DFT results

AlCo$_{4}$Ga$_{3}$ (P4/mmm, no. 123), (110) facet, 10.0 Å film by r2SCAN meta-GGA => surface formation energy 1.8 J/m^2
CaPbZn (P6$_{3}$mc, no. 186), (10$\bar{1}$0) facet, 12.2 Å film by r2SCAN meta-GGA => mean NN distance 2.895 angstrom, film thickness (nucleus to nucleus) 11.33 angstrom, shortest interatomic distance d$_{min}$ 2.747 angstrom
F$_{2}$NaO$_{2}$V (P2$_{1}$, no. 4), K on the Na site, 1 in 4 by r2SCAN meta-GGA => substitution energy E$_{sub}$ 0.0 eV
MgO$_{3}$Zn$_{2}$ (P$\bar{3}$m1, no. 164), Ag on the Zn site (site 2 of 2), 1 in 16 by r2SCAN meta-GGA => total spin moment per cell 1 μ_B, maximum local spin moment 0.378 μ_B
IMg$_{2}$S$_{2}$Te$_{5}$Zn$_{6}$ (Cm, no. 8), middle pair by HSE06 hybrid DFT => computed gap between the highest occupied and lowest unoccupied levels 1.778 eV
AgCu$_{2}$Ni (R$\bar{3}$m, no. 166), (11$\bar{2}$0) facet, 6.6 Å film by EAM (force field) => surface formation energy 1.4 J/m^2
Al6P5Sb (C2) by HISS => m$_{e}$* 0.29 m_e
BaAs2Te2Se6 (P-1), (110) surface, 13.0 Å film by HSEsol => ionisation energy 5.3 eV
Ge$_{2}$Ni$_{3}$ (P2/c, no. 13), Ga on the Ge site (6-fold site), 1 in 12 by r2SCAN+rVV10 => substitution energy E$_{sub}$ -0.3 eV
CF$_{2}$Sc$_{2}$ (P$\bar{3}$m1, no. 164) by DFT-LDA => m$_{e}$* 0.60 m_e
Cs$_{2}$H$_{4}$Ni (I4/mmm, no. 139), (100) facet, 15.2 Å film by r2SCAN meta-GGA => surface formation energy 0.2 J/m^2
PdPt$_{2}$V (P4/mmm, no. 123), neutral interstitial N, 32-atom cell, from the pure elements by HSE06 hybrid DFT (remark: doubtful: it includes the strain energy of another functional's geometry) => E$_{f}$ 2.7 eV
FePdPt$_{4}$, thin (101)-oriented layer, about 11 Å thick by HSE06 hybrid DFT => magnetic moment 0.9 Bohr magnetons per atom
TlTaF6 (R-3m) by SevenNet-0 (machine-learned potential) => softest optical mode frequency at q = 0 (negative if unstable) 11.08 1/cm
PtSe$_{2}$Te$_{2}$Zr (P$\bar{3}$m1, no. 164), Bi on the Pt site, 1 in 4 by optB86b-vdW => mean density of states in a window of roughly ±0.4 eV centred on E$_{F}$ 0.381 states/eV per atom
GeI$_{3}$Tl (Pnma, no. 62), (010) facet, 8.6 Å film by HSE06 hybrid DFT => mean NN distance 2.888 angstrom, film thickness (nucleus to nucleus) 7.228 angstrom, shortest interatomic distance d$_{min}$ 2.705 angstrom